thermal ALD of Rh on Rh(111) from Rh(C2H4)2(acac), then NH3, then H2, doses: 10 Pa for 2 s then 100 Pa for 10 s then 100 Pa for 10 s, with 5 s purges, acac: acetylacetonate
functional: a mean-field microkinetic model on optB88-vdW//rev-vdW-DF2 (worse than guessing on published processes)
remark: this model missed its lab check; the model has no sink for the precursor's carbon, so any that stays limits growth
minimum ALD-window substrate temperature (50–400 °C scanned): 175 °C

thermal ALD of ruthenium films on Ru(10-11) from RuO4, with H2 as the second reactant, doses: 10 Pa for 2 s then 100 Pa for 10 s, with 5 s purges
functional: a mean-field microkinetic model on r²SCAN+rVV10//rev-vdW-DF2 (worse than guessing on published processes)
remark: this model missed its lab check
minimum ALD-window substrate temperature (50–400 °C scanned): 275 °C
upper temperature limit of the ALD window (scanned from 50 to 400 °C): 400 °C